At the r²SCAN+rVV10 level, a Fm-3m platinum(111)/R-3m thallium bismuth sulfide (0001) stack (remark: this method failed a lab check: work of separation) shows a work of separation per unit area of 0.929 J/m².